DFT results

With r2SCAN+rVV10, we obtain for YbNa4Si2Te6 (space group #5) an energy above hull of 0.0 meV/atom, a cohesive energy of 3.33 eV/atom, a density of 4.65 g/cm³ and a formation energy with spin-orbit coupling of -0.902 eV/atom.

Calculations on V3P2O8 (space group #14) with r2SCAN+U shifted to the HSE06 gap yield an onset of direct absorption at 1 per μm of 4.33 eV, a calculated onset above band gap of 0.48 eV, an onset of direct absorption at 10 per μm of 5.56 eV, a direct absorption at 589 nm of 0.00 per μm and an efficiency of an ideal solar cell 0.5 μm thick by direct absorption of 0.0 %.

With DFT-r2SCAN, we obtain for Ba2IrPdGa6 (space group R-3m) a shear modulus of 37.3 GPa, a Young's modulus of 96.5 GPa, a Poisson ratio of 0.29, a density of 7.36 g/cm³, a hydrostatic bulk modulus of 77.1 GPa and a universal anisotropy index of 1.2.

With r2SCAN shifted to the HSE06 gap, we obtain for Sn2P2O12S (space group #9) a refractive index at long wavelengths of 1.60, an electronic permittivity of 2.56, a refractive index at 589 nm of 1.61, a birefringence at long wavelengths of 0.010, a birefringence at 589 nm of 0.010 and a Abbe number of 64.

With DFT-r2SCAN, we obtain for Zn3Rh2La2 (space group #12) a field gradient Vzz (La) of -5.95 ×10²¹ V/m², a field gradient's asymmetry (La) of 0.24, a quadrupole coupling size (La) of 29.7 MHz, a highest NQR line (La) of 6.32 MHz, a field gradient Vzz (Rh) of 16.1 ×10²¹ V/m² and a field gradient's asymmetry (Rh) of 0.67.

With DFT-r2SCAN, we obtain for MnGeO (space group #44) an electrons per atom (filled shells, Mn 3d) of 5.2, a band centre from the Fermi level (filled shells, Mn 3d) of -3.45 eV, an electrons per atom (filled shells, Ge 4s) of 1.5, a band centre from the Fermi level (filled shells, Ge 4s) of -8.18 eV, an electrons per atom (filled shells, Ge 4p) of 2.5 and a band centre from the Fermi level (filled shells, Ge 4p) of -3.94 eV.

Calculations on BaSr3Ni (space group Pm-3m) with DFT-r2SCAN yield an interband ε2 (0.5 eV) of 34, an interband ε2 (0.75 eV) of 24, an interband ε2 (1 eV) of 22, an interband ε2 (1.25 eV) of 19, an interband ε2 (1.5 eV) of 15 and an interband ε2 (2 eV) of 9.1.

Calculations on Ni2ScLa (space group #38) with DFT-r2SCAN yield a states at the Fermi level per eV per atom of its element (La 5d) of 0.67, a states at the Fermi level per eV per atom of its element (La 4f) of 0.10, a states at the Fermi level per eV per atom of its element (Sc 3d) of 0.79 and a states at the Fermi level per eV per atom of its element (Ni 3d) of 0.27.